With r2SCAN, we obtain for CdHg4SeS4 [P1] a density ρ of 6.983 g/cm³, an average nearest-neighbor distance of 2.568 angstrom, a cell parameter a of 5.979 angstrom, a b of 7.315 angstrom, a unit-cell edge length c of 7.321 angstrom and an average distance d_avg from Se to the 4 nearest atoms of 2.667 angstrom.